Task: estimate the r2SCAN+SOC result for the (110) surface of Heusler ZrNi2Ga (space group Fm-3m) (4.3 Å film).
Answer: electron work function 3.79 eV

Q: What does r2SCAN meta-GGA give for the (110) surface of La2Ni3 (space group Cmce) (8.8 Å film)?
A: The electron work function is 2.95 eV.

Task: estimate the r2SCAN meta-GGA result for the (110) surface of Pt3Ni2Au (space group P4/mmm) (7.7 Å film) (remark: doubtful).
Answer: electron work function 5.23 eV

Q: What does r2SCAN+rVV10 give for the (010) surface of La5CoAu2 (space group Pbam) (12.4 Å film)?
A: The electron work function is 2.73 eV.

Task: estimate the HISS result for the (110) surface of GdPtSi (space group I41md) (5.8 Å film).
Answer: electron work function 3.76 eV

Q: What does HSE12s give for a (10-10)-oriented surface of hexagonal TaAu5 (space group P-62m) (film thickness 8.5 Å)?
A: The electron work function is 5.27 eV.

Q: What does DFT (PBEsol) give for a (101)-oriented surface of tetragonal FeRh3Al2 (space group P4/mmm) (film thickness 11.2 Å)?
A: The electron work function is 4.20 eV.

Q: What does HISS give for a (11-20)-oriented surface of rhombohedral CoPt2Ni (space group R-3m) (film thickness 4.0 Å)?
A: The electron work function is 4.60 eV.

Task: estimate the DFT (PBEsol) result for a (010)-oriented surface of orthorhombic MgYRh (space group Pnma) (film thickness 8.1 Å).
Answer: electron work function 3.42 eV

Task: estimate the SOGGA result for a (100)-oriented surface of orthorhombic Ba2In (space group Pnma) (film thickness 15.7 Å).
Answer: electron work function 2.21 eV

Q: What does r2SCAN meta-GGA give for a (100)-oriented surface of orthorhombic TiTa (space group Cmmm) (film thickness 9.3 Å) (remark: doubtful: the cells may differ in a second way, such as a distortion that only some of them made, so their differences needn't come from the stated change)?
A: The electron work function is 4.56 eV.

Task: estimate the HSEsol result for a (100)-oriented surface of tetragonal MnAuAg (space group I4mm) (film thickness 5.0 Å).
Answer: electron work function 3.98 eV

Task: estimate the DFT-LDA result for a (001)-oriented surface of cubic Ti4SnTe8 (space group F-43m) (film thickness 16.9 Å).
Answer: electron work function 4.85 eV

Task: estimate the DFT (PBEsol) result for a (001)-oriented surface of orthorhombic Ca2Ni (space group Cmcm) (film thickness 9.9 Å).
Answer: electron work function 2.73 eV

Q: What does HSE06 hybrid DFT give for a (10-11)-oriented surface of rhombohedral VW8Mo4 (space group R-3m) (film thickness 11.4 Å)?
A: The electron work function is 4.03 eV.

Task: estimate the r2SCAN meta-GGA result for a (100)-oriented surface of tetragonal HfAgGe2 (space group P4/nmm) (film thickness 9.6 Å).
Answer: electron work function 4.53 eV